First-principles data

| Crystal | Space group | Case | Functional | Remark | Result |
|---|---|---|---|---|---|
| zircon-type hafnium(IV) silicate | - | Co interstitial | DD-RSH-CAM | a lower state may be missing; the carriers may be the host's own; a charge may not be stable; this method missed its lab check | most positive stable charge state 4 e |
| B-diniobium pentoxide | C2/c | Ce at the Nb position | r2SCAN with HSE06 band edges | a further charge may be stable; not checked against measurements | most positive stable charge state 3 e; lowest stable charge state -2 e |